Calculations on Au2 Ca1 Mg1 (C2/m) with DFT-HSE06 yield a volume of 22.5 Å^3/atom.
With DFT-PBEsol, we obtain for ordered Ge0.75Sn0.25 (P3m1) an E_form of 0.06 eV/atom.
With DFT-PBEsol, we obtain for Al1 As1 Ga3 N2 Sb1 (Pmm2) a bulk elastic modulus of 90 GPa.
Calculations on La1 Ni1 Ru1 Si2 (I-4m2) (keeping the LaNiRuGe2 lattice) with MACE-MPA-0 (machine-learned potential) (remark: without LO-TO splitting) yield a highest phonon wavenumber at q = 0 (without LO–TO splitting) of 305 1/cm.
With r²SCAN+rVV10, we obtain for Mg6TiO8 (Fm-3m) (-1.5% uniaxial strain along [001]) a theoretical electronic band gap of 4.07 eV.
With PBEsol+DMFT, we obtain for Fe1 Hf1 Ni1 Si2 (I-4m2) a largest screened d-shell local moment in the paramagnetic phase of 0.411 μB, a largest instantaneous d-shell magnetic moment of 1.676 μB and a quasiparticle mass enhancement of 1.402.
With HSE06+BSE, we obtain for Li1 O1 (P-6m2) ([0001], [11-20] shear strain component = +4.5%) an E_b^exc of the direct-exciton ground state of 2.574 eV.
Calculations on C1 O2 (R-3m) (external pressure of 1.5 GPa) with rVV10 yield a lowest optical phonon frequency at Γ (imaginary shown as negative) of 186.7 1/cm.
Calculations on Au2 Mg1 Ti1 (P63/mmc) (keeping the MgScAu2 lattice) with DFT-r2SCAN yield a DOS within ~0.2 eV of E_F of 0.685 states/eV per atom.
With SCAN, we obtain for BaMgPt2Si (I-4m2) a volume of 20.9 Å^3/atom.
Calculations on BaMn2Sb2O (P4/mmm) with AM05 yield a net magnetization of 0.00 μB per atom.
Calculations on Mg1 S3 Zn2 (Cmc21) with DFT-r2SCAN yield a lowest optical phonon frequency at Γ (imaginary shown as negative) of 74.81 1/cm, a ⟨ε_∞⟩ of 4.766 and a long-wavelength index of refraction (isotropic average) of 2.183.
With DFT-r2SCAN, we obtain for Be1 Hg1 S2 Se2 Zn2 (P2) ([001], [010] shear strain component = +1.5%) an elastic strain energy of 0.569 meV atom⁻¹ and a shearing stress (τ) of 0.577 GPa.
With DFT (LDA), we obtain for Br4 In2 Se1 (I4/mmm) an E_form of -0.61 eV/atom.
With DFT-PBEsol, we obtain for Mg1 Pt2 Si2 (C2/m) (remark: without LO-TO splitting) a highest phonon wavenumber at q = 0 (without LO–TO splitting) of 431 1/cm.
Calculations on Ag2MnSiS3Se (Cm) with DSH yield a maximum local spin moment of 4.631 μB.
In experiments on O1 Zn1 (wurtzite, P63mc), the band gap is 3.4 eV (300 K). Calculations on O1 Zn1 (P63mc) with DFT-HSE06 yield a theoretical min. direct gap of 2.447 eV.
With PET-MAD-S 1.6+D3(BJ) (machine-learned potential), we obtain for AlSiP (P3m1) (-3% biaxial strain in the (0001) plane) an elastic strain energy of 22.90 meV atom⁻¹ and a mean in-plane stress σ_∥ (positive = tensile) of -6.391 GPa.
With DFT-HSE06, we obtain for NbIn3 (Fmmm) a theoretical electronic band gap of 0.00 eV.
Calculations on Ga4SeS3Te2 (Cm) with DFT-PBEsol (remark: doubtful) yield an average electron effective mass of 0.37 m_0.
With PET-OMAD-S (machine-learned potential), we obtain for Ge1 Sc1 (Cmcm) (remark: without LO-TO splitting) a highest phonon wavenumber at q = 0 (without LO–TO splitting) of 268 1/cm.
Calculations on Mg3Y2Hf (P4/mmm) with DFT-r2SCAN yield a volume of 25.3 Å^3/atom.
With WC, we obtain for Nb1 Rh4 Sn2 V1 (Cmmm) (remark: not the ground state) a DOS within ~0.4 eV of E_F of 0.736 states/eV per atom, a spin polarisation near the Fermi level of 36.12 % and a maximum local spin moment of 1.521 μB.
With HISS, we obtain for Pd2 Pt1 Zn1 (Pmmm) (remark: doubtful: it relaxed to a cell whose proportions differ from the given one's by over 8%) a DOS within ~0.4 eV of E_F of 0.508 states/eV per atom.